{"formula": "Ba₅F₁₂K₂", "sg": "R3̄m", "case": "compare: mixture", "xc": "RPBE", "volume in RPBE [Å³ per atom]": 22.39, "formation energy in RPBE [eV per atom]": -3.530}